Computed values

SrZnSnSe4 (space group Ama2) was studied in r2SCAN+rVV10, where its bulk modulus equals 37 GPa.